Calculated properties

Task: estimate the rev-vdW-DF2 result for CHC(C)O(a) → CC(C)O(a) + H(a) on the Mo(321) facet.
Answer: breaking C-H bond distance at the TS 1.64 angstrom, rigid-slab imaginary frequency at the first-order saddle point, given as a positive number 1002 cm^-1, q_Bader(ads) at the TS -2.45 e and ZPVE correction to the forward barrier height -0.17 eV

Q: What does rev-vdW-DF2 give for the reaction Ru(PhEt)(chd)* → Ru(cyclo[CH2CHCHCHCHCH])(PhEt)* + H* on Ru(0001) precovered with 1.3 PhEt per nm² (1.59 nm² cell, PhEt: ethylbenzene, chd: 1,3-cyclohexadiene)?
A: The breaking C-H bond distance at the TS is 1.59 angstrom, the rigid-slab imaginary frequency at the first-order saddle point, given as a positive number is 908 cm^-1, the q_Bader(ads) at the TS is -0.22 e and the ZPVE correction to the forward barrier height is -0.11 eV.

Q: What does rev-vdW-DF2 give for CH2CCH(ads) → CHCCH(ads) + H(ads) on Si-terminated PtSi(011) (axes b < a < c)?
A: The breaking C-H bond distance at the TS is 1.48 angstrom, the rigid-slab imaginary frequency at the first-order saddle point, given as a positive number is 799 cm^-1, the q_Bader(ads) at the TS is -1.06 e and the ZPVE correction to the forward barrier height is -0.18 eV.

Task: estimate the rev-vdW-DF2 result for the reaction C2H5* → C2H4* + H* on Ir(211).
Answer: breaking C-H bond distance at the TS 1.48 angstrom, rigid-slab imaginary frequency at the first-order saddle point, given as a positive number 807 cm^-1, q_Bader(ads) at the TS -0.02 e and ZPVE correction to the forward barrier height -0.09 eV

Q: What does rev-vdW-DF2 give for cyclo[C(CH2CH3)CH2CH2CH2CH2]* + * → cyclo[C(CH2CH3)CH2CH2CH2CH]* + H* over Ni(111)?
A: The breaking C-H bond distance at the TS is 1.47 angstrom, the rigid-slab imaginary frequency at the first-order saddle point, given as a positive number is 877 cm^-1, the q_Bader(ads) at the TS is -0.19 e and the ZPVE correction to the forward barrier height is -0.15 eV.

Task: estimate the rev-vdW-DF2 result for the reaction C6H6* → cyclo[CCHCHCHCHCH]* + H* on Si-terminated hexagonal MoSi2(10-11).
Answer: breaking C-H bond distance at the TS 1.33 angstrom, rigid-slab imaginary frequency at the first-order saddle point, given as a positive number 556 cm^-1, q_Bader(ads) at the TS -0.52 e and ZPVE correction to the forward barrier height -0.19 eV

Q: What does rev-vdW-DF2 give for CH3CH(CH3)OH(a) → CH3C(CH3)OH(a) + H(a) on the Cu(111) facet (remark: the saddle is mainly another motion than the bond's breaking)?
A: The breaking C-H bond distance at the TS is 2.60 angstrom, the rigid-slab imaginary frequency at the first-order saddle point, given as a positive number is 28 cm^-1, the q_Bader(ads) at the TS is 0.05 e and the ZPVE correction to the forward barrier height is -0.20 eV.

Task: estimate the rev-vdW-DF2 result for the reaction Ni(CH2CHCH2)(Cp)* → Ni(CH2CHCH)(Cp)* + H* on Ni/Si-terminated NiSi(111) precovered with 2.6 Si per nm² (1.16 nm² cell).
Answer: breaking C-H bond distance at the TS 1.57 angstrom, rigid-slab imaginary frequency at the first-order saddle point, given as a positive number 1073 cm^-1, q_Bader(ads) at the TS -0.97 e and ZPVE correction to the forward barrier height -0.18 eV

Q: What does rev-vdW-DF2 give for CH3CH2CH2C* dissociation into CH3CH2CHC* and H* on the Si-terminated C49-TiSi2(021) surface (a < c < b)?
A: The breaking C-H bond distance at the TS is 1.45 angstrom, the rigid-slab imaginary frequency at the first-order saddle point, given as a positive number is 785 cm^-1, the q_Bader(ads) at the TS is -1.45 e and the ZPVE correction to the forward barrier height is -0.16 eV.

Q: What does rev-vdW-DF2 give for the reaction cyclo[C(CH2CH3)CH2CH2CHCH]* → EtCpH* + H* on Al/Co-terminated CoAl(110) (EtCpH: 1-ethylcyclopentadiene)?
A: The breaking C-H bond distance at the TS is 1.47 angstrom, the rigid-slab imaginary frequency at the first-order saddle point, given as a positive number is 730 cm^-1, the q_Bader(ads) at the TS is -0.88 e and the ZPVE correction to the forward barrier height is -0.13 eV.

Q: What does rev-vdW-DF2 give for the reaction CCHCHCHCC* → CCCHCHCC* + H* on Al/Ni-terminated NiAl(110)?
A: The breaking C-H bond distance at the TS is 1.54 angstrom, the rigid-slab imaginary frequency at the first-order saddle point, given as a positive number is 852 cm^-1, the q_Bader(ads) at the TS is -2.75 e and the ZPVE correction to the forward barrier height is -0.20 eV.

Q: What does rev-vdW-DF2 give for cyclo[CCHCHCHCHCH]* + O* → cyclo[CCCHCHCHCH]* + OH* on Rh(211)?
A: The breaking C-H bond distance at the TS is 1.41 angstrom, the forming H-O bond distance at the TS is 1.29 angstrom, the rigid-slab imaginary frequency at the first-order saddle point, given as a positive number is 1592 cm^-1, the q_Bader(ads) at the TS is -0.94 e and the ZPVE correction to the forward barrier height is -0.17 eV.

Q: What does rev-vdW-DF2 give for CH3CHCH3* dissociation to CH3CHCH2* + H* on the (110) face of the γ phase of TiAl, Al-terminated?
A: The breaking C-H bond distance at the TS is 1.47 angstrom, the rigid-slab imaginary frequency at the first-order saddle point, given as a positive number is 946 cm^-1, the q_Bader(ads) at the TS is -0.87 e and the ZPVE correction to the forward barrier height is -0.16 eV.

Q: What does rev-vdW-DF2 give for the reaction W((CH3)3CN)* → W(CH3C(CH2)(CH3)N)* + H* on Si-terminated tetragonal WSi2(112)?
A: The breaking C-H bond distance at the TS is 1.50 angstrom, the rigid-slab imaginary frequency at the first-order saddle point, given as a positive number is 1295 cm^-1, the q_Bader(ads) at the TS is -0.26 e and the ZPVE correction to the forward barrier height is -0.20 eV.

Q: What does rev-vdW-DF2 give for the reaction HCO* → CO* + H* on N/Ti-terminated TiN(100)?
A: The breaking C-H bond distance at the TS is 1.67 angstrom, the rigid-slab imaginary frequency at the first-order saddle point, given as a positive number is 419 cm^-1, the q_Bader(ads) at the TS is -0.61 e and the ZPVE correction to the forward barrier height is -0.19 eV.

Task: estimate the rev-vdW-DF2 result for the reaction CH3C* → CH2C* + H* on Al-terminated Al3Ta(110).
Answer: breaking C-H bond distance at the TS 1.58 angstrom, rigid-slab imaginary frequency at the first-order saddle point, given as a positive number 658 cm^-1 and ZPVE correction to the forward barrier height -0.14 eV